When a (1 0 0)-oriented SrCaTi$_2$O$_6$ surface in I$\bar{4}$2m, no. 121 (t$_{film}$ = 10.8 Å) is calculated with TPSS, the VBM depth below vacuum is 6.23 eV.
We ran HISS on a (10$\bar{1}$0) slab of MgSc$_2$SnO$_6$ (ca. 9 Å thick, in the ordered crystal's own setting) and found that its VBM depth below vacuum is 6.69 eV.
When a (0 1 0)-oriented LiSrAs surface in Pnma, no. 62 (t$_{film}$ = 9.0 Å) is calculated with PBEsol, the VBM depth below vacuum is 3.11 eV.
We ran HSE06 on a (0 1 0)-oriented MgHgSe$_2$ surface in Cm, no. 8 (t$_{film}$ = 4.3 Å) and found that its VBM depth below vacuum is 6.44 eV.